Simulation summary

We ran harmonic transition-state theory on RPBE//rev-vdW-DF2 on the surface reaction CH3NH_ads → CH3N_ads + H_ads on single-crystal Ru(0001) and found that its log10(k1/s⁻¹), forward step, T = 200 °C is 7.4, its log10(k1/s⁻¹), forward step, T = 300 °C is 8.4, its log10(k1/s⁻¹), forward step, T = 400 °C is 9.2 and its log10 kb (s⁻¹ per site, unit coverages) at 300 °C is 0.5.